Simulation summary

Crystal; Space group; System; Method; Remark; Result
Cu₂HgSiSe₄; Pmn2₁; Bi incorporated on the Cu sublattice (Bi_Cu), sublattice concentration 1/8; HSE06; -; "theoretical largest gap near E_F 0.875 eV; theoretical energy gap between occupied and unoccupied states 0.170 eV"
SrCuP; P-6m2; -; r²SCAN; -; E_form -0.94 eV per atom
Cd₂Zn₃Se₅; R3m; neutral vacancy on the Se sublattice (V_Se) (site 2 of 5), supercell of 40 atoms; HLE16; -; "theoretical largest gap near E_F 1.784 eV; theoretical energy gap between occupied and unoccupied states 1.784 eV"
Co₄Pd₃; P3m1; -; r²SCAN; -; E_form 0.06 eV per atom
BaRh₆Ge₄; P6̄m2; neutral vacancy on the Ge sublattice (V_Ge) (10-fold site), vs. pure elements, 33 atoms/cell; HSE06; doubtful: it includes the strain energy of another functional's geometry; defect formation enthalpy ΔH_f 3.59 eV
Hf₆CN; P3̄1c; -; LDA; doubtful: it includes the strain energy of another functional's geometry; E_form -0.79 eV per atom
ZrNbSn₂Se₈; Pm; -; HSE06+D3(BJ); doubtful: it includes the strain energy of another functional's geometry; E_form -0.75 eV per atom
cubic CaSiO3 perovskite; Pm-3m; W substituting for Ca, 1 in 8; WC; doubtful: it includes the strain energy of another functional's geometry; substitution energy 11.70 eV
CdZn₄SeTe₄; Cm; neutral vacancy on the Te sublattice (V_Te) (site 1 of 4), vs. pure elements, 30 atoms/cell; PBEsol; -; defect formation enthalpy ΔH_f 2.77 eV
TaWMoSe₆; Cm; -; r²SCAN+rVV10; -; N(E) within ~0.4 eV of E_F 0.339 states/eV per atom
Ta₇Mo; R3̄m; (112̄0) face, 4.6 Å thick film; HSE06; doubtful; N(E) within ~0.2 eV of E_F 1.038 states/eV per atom
Ga2TeSe; P63mc; sheet, 2 layers; HSE06+D3; doubtful; electron affinity 4.22 eV